Crystal	Space group	Functional	VRH shear modulus G [GPa]	VRH Young's modulus [GPa]	max. Γ phonon freq. (computed cell) [cm^-1]	Mixing enthalpy with respect to Pnma CaSeO3 and Pnma CaSO3 [meV atom⁻¹]	VRH Poisson's ratio	Longitudinal sound speed in the polycrystalline material [km/s]
Ca2SeSO6	Pmn21	MACE-MPA-0 (machine-learned potential)	27.26	71.48	875.6	8.469	0.311	5.528